Cu(C) in zinc-blende SiC (charge +2, 1 unpaired electron, no free-carrier scattering) was studied in r²SCAN + T-matrix and Boltzmann transport (remark: this method missed its lab check on dopants that give free carriers; the defect's scattering is probably a little low; leaves out scattering by the defect's spin or reorientation; may not be converged in the phonon mesh; rough, as its electronic state depends on the k-points), where its threshold defect concentration (lowering the lattice thermal conductivity at 300 K by 10%) equals 1.4e+18 cm⁻³ and its threshold defect concentration (lowering the lattice thermal conductivity at 300 K by 50%) equals 2.6e+19 cm⁻³.
Within r²SCAN + T-matrix and Boltzmann transport, Na(i) in beta-Si3N4 in P6_3/m (charge +1, no free-carrier scattering, averaged over directions) (remark: this method missed its lab check on dopants that give free carriers; the defect's scattering is probably a little low; this method makes the pure crystal's conductivity far too high; a defect's relative effect may be much too large; rough, as an atom is too loosely held to be harmonic) is found to have a threshold defect concentration (lowering the lattice thermal conductivity at 300 K by 10%) of 2.4e+19 cm⁻³ and a threshold defect concentration (lowering the lattice thermal conductivity at 300 K by 50%) of 3.6e+20 cm⁻³.